According to DFT-r2SCAN, BSn₃V₂Zr₃ (P6₃/mcm) has a mass per unit volume of 7.39 g/cm3, an energy above the convex hull of competing phases of 35 meV/atom, an energy of cohesion of 5.30 eV/atom and a density of states at the Fermi energy of 0.23 per eV per atom.
In the lab, GaITe (phase not stated) shows a density of 4.75 g/cm³. According to r²SCAN+D4, GaITe (Pnnm) has a mass per unit volume of 5.06 g/cm3 and an energy above the convex hull of competing phases of -29 meV/atom.
At the DFT-PBEsol level, Ag₄S₄Se₃Te (P1) shows a mass per unit volume of 5.62 g/cm3.
According to DFT-r2SCAN, Hg₅Sr (P6/mmm) has a mass per unit volume of 10.95 g/cm3, an energy above the convex hull of competing phases of 105 meV/atom, an energy of cohesion of 0.91 eV/atom and a density of states at the Fermi energy of 0.42 per eV per atom.
According to DFT-r2SCAN, Cu2Al (P-62m) has a mass per unit volume of 6.83 g/cm3, an energy above the convex hull of competing phases of 68 meV/atom, an energy of cohesion of 3.96 eV/atom and a density of states at the Fermi energy of 0.22 per eV per atom.
At the DFT-r2SCAN level, F₃NRb₂Ti (Imm2) shows a mass per unit volume of 3.98 g/cm3 and an energy of cohesion of 4.55 eV/atom.
According to DFT-r2SCAN, PaPtP (P3m1) has a mass per unit volume of 13.23 g/cm3 and an energy of cohesion of 6.37 eV/atom.
At the DFT-PBE level, Bi₂O₄Pb (C2/c) shows a mass per unit volume of 7.92 g/cm3, an energy above the convex hull of competing phases of 12 meV/atom and an energy of cohesion of 4.08 eV/atom.
Experimentally, LiVO2 (R-3m) has a density of 4.4 g/cm³. According to r²SCAN+U, layered LiVO2 (R-3m) has a mass per unit volume of 4.17 g/cm3 and an energy above the convex hull of competing phases of -46 meV/atom.
At the DFT-PBE level, Ca2Au2Bi (Cmmm) shows a mass per unit volume of 8.73 g/cm3, an energy above the convex hull of competing phases of -12 meV/atom, an energy of cohesion of 3.27 eV/atom and a density of states at the Fermi energy of 0.28 per eV per atom.
At the DFT-r2SCAN level, BaPb2Sb2As2 (R-3m) shows a mass per unit volume of 6.92 g/cm3, an energy above the convex hull of competing phases of 0 meV/atom, an energy of cohesion of 3.15 eV/atom and a density of states at the Fermi energy of 0.02 per eV per atom.
At the r²SCAN+rVV10 level, CsIn₃Sc₂Te₈ (C2/m) shows a mass per unit volume of 5.61 g/cm3, an energy above the convex hull of competing phases of 32 meV/atom and an energy of cohesion of 3.55 eV/atom.
As measured, O3Rh2 (R-3c) has a density of 8.2 g/cm³ (hexagonal, 298 K). At the DFT-r2SCAN level, alpha-O₃Rh₂ shows a mass per unit volume of 7.97 g/cm3, an energy above the convex hull of competing phases of 7 meV/atom and an energy of cohesion of 4.77 eV/atom.
According to DFT-r2SCAN, BiPbTl (P6̄m2) has a mass per unit volume of 10.97 g/cm3, an energy of cohesion of 2.32 eV/atom and a density of states at the Fermi energy of 0.49 per eV per atom.
At the DFT-r2SCAN level, H₂PTi₂ (P3̄m1) shows a mass per unit volume of 4.04 g/cm3, an energy above the convex hull of competing phases of 65 meV/atom, an energy of cohesion of 4.27 eV/atom and a density of states at the Fermi energy of 0.44 per eV per atom.
At the r²SCAN+rVV10 level, HgBeCl3 (C2/m) shows a mass per unit volume of 4.38 g/cm3, an energy above the convex hull of competing phases of 34 meV/atom and an energy of cohesion of 3.00 eV/atom.
At the r²SCAN+rVV10 level, KNbSe2 (P-6m2) shows a mass per unit volume of 5.34 g/cm3, an energy above the convex hull of competing phases of 12 meV/atom and an energy of cohesion of 4.47 eV/atom.
At the DFT-PBEsol level, AlIn₃Pt₂ (I4̄2d) shows a mass per unit volume of 10.32 g/cm3 and a density of states at the Fermi energy of 0.39 per eV per atom.
According to DFT-r2SCAN, AgCdN₃O₆ (R3) has a mass per unit volume of 4.02 g/cm3, an energy above the convex hull of competing phases of 160 meV/atom and an energy of cohesion of 3.53 eV/atom.
According to r²SCAN+rVV10, Cu₃O₆Y (R3̄m) (spin-restricted) has a mass per unit volume of 5.39 g/cm3 and an energy of cohesion of 4.69 eV/atom.
At the DFT-r2SCAN level, Cl₆Kr₂NaPa (Fm3̄m) shows a mass per unit volume of 3.27 g/cm3, an energy above the convex hull of competing phases of 22 meV/atom and an energy of cohesion of 3.23 eV/atom.
At the r²SCAN+rVV10 level, In₃Se₂Ta (P6̄m2) shows a mass per unit volume of 7.86 g/cm3, an energy above the convex hull of competing phases of 20 meV/atom, an energy of cohesion of 4.09 eV/atom and a density of states at the Fermi energy of 0.28 per eV per atom.
At the DFT-PBEsol level, H₃IrY (Pm3̄m) shows a mass per unit volume of 9.70 g/cm3 and a density of states at the Fermi energy of 0.317 per eV per atom.
At the DFT-r2SCAN level, Li₂N₃TiV (R3m) shows a mass per unit volume of 4.20 g/cm3, an energy above the convex hull of competing phases of 98 meV/atom, an energy of cohesion of 5.06 eV/atom and a density of states at the Fermi energy of 0.09 per eV per atom.
In the lab, O4TiZr (orthorhombic, Pbcn) shows a density of 5.15 g/cm³ (theoretical density from unit cell). According to DFT (LDA), O₄TiZr (Pca2₁) has a mass per unit volume of 5.44 g/cm3.
At the r²SCAN+rVV10 level, Tl2CuI3 (Cmcm) (no spin) shows a mass per unit volume of 6.54 g/cm3 and an energy of cohesion of 2.71 eV/atom.
At the DFT-r2SCAN level, AgAuLi₂ (Fm3̄m) shows a mass per unit volume of 8.76 g/cm3, an energy above the convex hull of competing phases of -9 meV/atom, an energy of cohesion of 2.73 eV/atom and a density of states at the Fermi energy of 0.23 per eV per atom.
At the DFT-r2SCAN level, LiMgO₄V (Cmcm) shows a mass per unit volume of 3.24 g/cm3, an energy above the convex hull of competing phases of -5 meV/atom and an energy of cohesion of 5.50 eV/atom.
At the r²SCAN+rVV10 level, AgGaI₄ (I4̄) shows a mass per unit volume of 4.95 g/cm3, an energy above the convex hull of competing phases of -27 meV/atom and an energy of cohesion of 2.48 eV/atom.
At the DFT-r2SCAN level, AgIn (R-3m) shows a mass per unit volume of 8.92 g/cm3, an energy of cohesion of 2.62 eV/atom and a density of states at the Fermi energy of 0.355 per eV per atom.
According to DFT-r2SCAN, RbGeI3 (R3c) has a mass per unit volume of 4.03 g/cm3, an energy above the convex hull of competing phases of 16 meV/atom and an energy of cohesion of 2.56 eV/atom.
According to r²SCAN+rVV10, Ba₂GeSe₄ (P2₁/m) has a mass per unit volume of 5.13 g/cm3, an energy above the convex hull of competing phases of -47 meV/atom and an energy of cohesion of 4.36 eV/atom.